According to rVV10, I$_{2}$Br (space group C2, #5) (uniaxial [010] strain of +2%) has a strain energy of 0.111 meV per atom and an applied uniaxial stress (σ > 0 for tension) of 0.049 GPa.
According to MACE-MPA-0 (machine-learned potential), B19 MoIr (space group Pmma) (+2% biaxial strain in the (001) plane) has a strain energy of 24.23 meV per atom and an avg. in-plane stress (+ = tension) of 12.35 GPa.
According to rVV10, PtSnZrS$_{6}$ (space group P3m1, #156) (+1.5% [1$\bar{1}$00]/[0001] shear strain) has a strain energy of 0.180 meV per atom and a shear stress σ$_{s}$ of 0.168 GPa.
At the DFT-r2SCAN level, Lu$_{3}$LaO$_{6}$ (space group Pmn2$_{1}$, #31) (under biaxial strain of +2% in the (100) plane) shows a strain energy of 9.097 meV per atom and an avg. in-plane stress (+ = tension) of 5.516 GPa.
At the DFT (LDA) level, HgK$_{2}$SiSe$_{4}$ (space group I$\bar{4}$2m, #121) (uniaxial [001] strain of -2.4%) shows a strain energy of 3.532 meV per atom and an applied uniaxial stress (σ > 0 for tension) of -1.722 GPa.
At the DFT-r2SCAN level, Ga6P2As3Sb (space group P-4m2) (+3% biaxial strain in the (001) plane, other dimensions held) shows a strain energy of 20.09 meV per atom and an avg. in-plane stress (+ = tension) of 4.397 GPa.
At the PET-OMat-S (machine-learned potential) level, Ag10InSn (space group C2/m) (+1.5% biaxial strain in the (001) plane) shows a strain energy of 0.917 meV per atom and an avg. in-plane stress (+ = tension) of 0.465 GPa.
At the DFT-PBEsol level, B3NP2 (space group Imm2) (+3.6% uniaxial strain along [001]) shows a strain energy of 14.45 meV per atom and an applied uniaxial stress (σ > 0 for tension) of 13.75 GPa.
According to DFT-r2SCAN, PdSrF$_{6}$ (space group Fm$\bar{3}$m, #225) (biaxially strained by +3% in the (001) plane, cell otherwise fixed) has a strain energy of 13.78 meV per atom and an avg. in-plane stress (+ = tension) of 3.302 GPa.
At the DFT-r2SCAN level, CdLi$_{2}$SiSe$_{2}$STe (space group Cm, #8) (under biaxial strain of +1.6% in the (001) plane) shows a strain energy of 2.163 meV per atom and an avg. in-plane stress (+ = tension) of 0.868 GPa.
According to PET-OMAD-S (machine-learned potential), HgAg$_{2}$GeSSe$_{3}$ (space group Cm, #8) (under biaxial strain of +0.5% in the (001) plane) has a strain energy of 0.180 meV per atom and an avg. in-plane stress (+ = tension) of 0.224 GPa.
At the SevenNet-l3i5 (machine-learned potential) level, GaInFeMn (space group Pmmm, #47) (under biaxial strain of -2% in the (010) plane) (remark: doubtful: it relaxed to a cell whose proportions differ from the given one's by over 8%) shows a strain energy of 3.566 meV per atom and an avg. in-plane stress (+ = tension) of -2.046 GPa.